Computed values

Task: estimate the rVV10 result for Ta<sub>2</sub>Si<sub>4</sub>C<sub>5</sub> (R-3m, rhombohedral).
Answer: average volume per atom 11.6 Å3/atom